{"compound": "RhPdAgSn", "space_group": "F-43m", "method": "DFT (r2SCAN)", "4d-projected electron count per Rh site in the occupied bands": 8.6, "DOS-weighted average of E − EF over occupied Rh 4d states [eV]": -2.20, "4d-projected electron count per Pd site in the occupied bands": 9.4, "DOS-weighted average of E − EF over occupied Pd 4d states [eV]": -3.27, "4d-projected electron count per Ag site in the occupied bands": 9.8, "DOS-weighted average of E − EF over occupied Ag 4d states [eV]": -4.91}
{"compound": "C19H12BrN", "space_group": "P-1", "method": "r²SCAN+rVV10", "2p-projected electron count per C site in the occupied bands": 2.8, "VBM-referenced center of mass of the occupied C 2p partial DOS [eV]": -4.93, "1s-projected electron count per H site in the occupied bands": 0.7, "VBM-referenced center of mass of the occupied H 1s partial DOS [eV]": -6.00, "2p-projected electron count per N site in the occupied bands": 3.6, "VBM-referenced center of mass of the occupied N 2p partial DOS [eV]": -3.45}
{"compound": "YCo3Ga2", "space_group": "P-62m", "method": "DFT (r2SCAN)", "4d-projected electron count per Y site in the occupied bands": 2.1, "DOS-weighted average of E − EF over occupied Y 4d states [eV]": -2.72, "3d-projected electron count per Co site in the occupied bands": 7.8, "DOS-weighted average of E − EF over occupied Co 3d states [eV]": -2.38, "4s-projected electron count per Ga site in the occupied bands": 1.2, "DOS-weighted average of E − EF over occupied Ga 4s states [eV]": -7.14}
{"compound": "tetragonal barium neodymium manganese sulfide BaNd2MnS5", "space_group": "I4/mcm", "method": "DFT (r2SCAN)", "5p-projected electron count per Ba site in the occupied bands": 6.0, "VBM-referenced center of mass of the occupied Ba 5p partial DOS [eV]": -12.68, "5d-projected electron count per Nd site in the occupied bands": 1.8, "3d-projected electron count per Mn site in the occupied bands": 5.4, "VBM-referenced center of mass of the occupied Mn 3d partial DOS [eV]": -2.53, "3p-projected electron count per S site in the occupied bands": 4.9}
{"compound": "ScRuPdAl", "space_group": "P4mm", "method": "DFT (r2SCAN)", "3d-projected electron count per Sc site in the occupied bands": 1.8, "DOS-weighted average of E − EF over occupied Sc 3d states [eV]": -2.38, "4d-projected electron count per Ru site in the occupied bands": 7.6, "DOS-weighted average of E − EF over occupied Ru 4d states [eV]": -2.23, "4d-projected electron count per Pd site in the occupied bands": 9.3, "DOS-weighted average of E − EF over occupied Pd 4d states [eV]": -3.76}
{"compound": "tetragonal MgAu3Al2 intermetallic", "space_group": "P4/mmm", "method": "DFT (r2SCAN)", "5d-projected electron count per Au site in the occupied bands": 9.7, "DOS-weighted average of E − EF over occupied Au 5d states [eV]": -5.80, "3p-projected electron count per Al site in the occupied bands": 2.5, "DOS-weighted average of E − EF over occupied Al 3p states [eV]": -4.99}
{"compound": "PtZnAl", "space_group": "Cmcm", "method": "DFT (r2SCAN)", "5d-projected electron count per Pt site in the occupied bands": 9.2, "DOS-weighted average of E − EF over occupied Pt 5d states [eV]": -3.99, "3d-projected electron count per Zn site in the occupied bands": 10, "DOS-weighted average of E − EF over occupied Zn 3d states [eV]": -7.84, "3p-projected electron count per Al site in the occupied bands": 2.5, "DOS-weighted average of E − EF over occupied Al 3p states [eV]": -4.17}
{"compound": "MgPd4Pt3", "space_group": "C2/m", "method": "DFT (r2SCAN)", "4d-projected electron count per Pd site in the occupied bands": 9.3, "DOS-weighted average of E − EF over occupied Pd 4d states [eV]": -2.71, "5d-projected electron count per Pt site in the occupied bands": 9.0, "DOS-weighted average of E − EF over occupied Pt 5d states [eV]": -2.91}
{"compound": "monoclinic Sc4SiAsTe2", "space_group": "P2/m", "method": "DFT (r2SCAN)", "3d-projected electron count per Sc site in the occupied bands": 1.8, "DOS-weighted average of E − EF over occupied Sc 3d states [eV]": -2.70, "3p-projected electron count per Si site in the occupied bands": 3.4, "DOS-weighted average of E − EF over occupied Si 3p states [eV]": -2.10, "4s-projected electron count per As site in the occupied bands": 1.6, "DOS-weighted average of E − EF over occupied As 4s states [eV]": -11.38}
{"compound": "tetragonal lanthanum magnesium zirconium oxide La2MgZrO", "space_group": "P4/mmm", "method": "DFT (r2SCAN)", "2p-projected electron count per O site in the occupied bands": 4.8, "DOS-weighted average of E − EF over occupied O 2p states [eV]": -5.94}
{"compound": "Ni2PtSi", "space_group": "P4/mmm", "method": "DFT (r2SCAN)", "3d-projected electron count per Ni site in the occupied bands": 8.9, "DOS-weighted average of E − EF over occupied Ni 3d states [eV]": -1.95, "5d-projected electron count per Pt site in the occupied bands": 9.0, "DOS-weighted average of E − EF over occupied Pt 5d states [eV]": -4.59, "3p-projected electron count per Si site in the occupied bands": 2.9, "DOS-weighted average of E − EF over occupied Si 3p states [eV]": -5.44}
{"compound": "tetragonal La2RhGa10 intermetallic", "space_group": "I4/mmm", "method": "DFT (r2SCAN)", "4s-projected electron count per Ga site in the occupied bands": 1.0, "DOS-weighted average of E − EF over occupied Ga 4s states [eV]": -6.81, "4p-projected electron count per Ga site in the occupied bands": 2.0, "DOS-weighted average of E − EF over occupied Ga 4p states [eV]": -3.59}